{"formula": "AgAuC2Ir2Y4", "sg": "I4/mmm", "xc": "PET-OMat-S (machine-learned potential)", "compression modulus [GPa]": 115}
{"formula": "NbAl2Mn3", "sg": "P4/mmm", "xc": "HISS", "compression modulus [GPa]": 72}
{"formula": "AgAs3Cu2Sr3", "sg": "R32", "xc": "PBEsol", "compression modulus [GPa]": 62}
{"formula": "Ba3N2S2Sr2", "sg": "Cm", "xc": "PBEsol", "compression modulus [GPa]": 42}
{"formula": "Ni2PdSc6Zn3", "sg": "Cmmm", "xc": "PET-OMat-S (machine-learned potential)", "compression modulus [GPa]": 84}
{"formula": "Hf2Mg3Sc6Ti", "sg": "Cmmm", "xc": "PBEsol", "remark": "doubtful: it relaxed to a cell whose proportions differ from the given one's by over 8%", "compression modulus [GPa]": 62}
{"formula": "Rb4SeTe", "sg": "R-3m", "xc": "PET-OMat-S (machine-learned potential)", "compression modulus [GPa]": 13}
{"formula": "C2NO3Y6", "sg": "C2/m", "xc": "PBEsol", "compression modulus [GPa]": 150}
{"formula": "CuInO2 (copper indium oxide)", "sg": "C2/m", "xc": "PBEsol", "remark": "doubtful: it relaxed to a cell whose proportions differ from the given one's by over 8%", "compression modulus [GPa]": 134}
{"formula": "YNbO4 (yttrium niobate)", "sg": "Cmcm", "xc": "MACE-MPA-0 (machine-learned potential)", "compression modulus [GPa]": 47}
{"formula": "Ag2CaS2", "sg": "P-3m1", "xc": "PBEsol", "compression modulus [GPa]": 71}
{"formula": "Au3Hf2", "sg": "P4/nmm", "xc": "MACE-MPA-0 (machine-learned potential)", "compression modulus [GPa]": 157}
{"formula": "Au3BiKNa2Sb", "sg": "R3m", "xc": "LDA", "compression modulus [GPa]": 35}
{"formula": "Co4FeZr", "sg": "F-43m", "xc": "EAM (force field)", "compression modulus [GPa]": 194}
{"formula": "AsBiCa4O", "sg": "I4mm", "xc": "PBEsol", "compression modulus [GPa]": 51}
{"formula": "Ag2Al2SSeTe2", "sg": "C2", "xc": "PET-OMAD-S (machine-learned potential)", "compression modulus [GPa]": 41}
{"formula": "GeSc2SiTi2", "sg": "Imma", "xc": "PET-OMat-S (machine-learned potential)", "compression modulus [GPa]": 95}
{"formula": "Al3As4GaO4Zn4", "sg": "P1", "xc": "PBEsol", "compression modulus [GPa]": 86}
{"formula": "I8NaRb3", "sg": "Cm", "xc": "PET-OMAD-S (machine-learned potential)", "compression modulus [GPa]": 9}
{"formula": "CuGe3Sr", "sg": "I4mm", "xc": "PBEsol", "compression modulus [GPa]": 73}
{"formula": "CrNi4", "sg": "I4/m", "xc": "MACE-MPA-0 (machine-learned potential)", "compression modulus [GPa]": 204}
{"formula": "BGa3In2P6", "sg": "Pmm2", "xc": "PET-OMat-S (machine-learned potential)", "compression modulus [GPa]": 77}
{"formula": "As2BiLa3", "sg": "P-3m1", "xc": "MACE-MPA-0 (machine-learned potential)", "compression modulus [GPa]": 55}
{"formula": "Mo2IrRu5Al4", "sg": "I4/mmm", "xc": "PET-OMAD-S (machine-learned potential)", "compression modulus [GPa]": 237}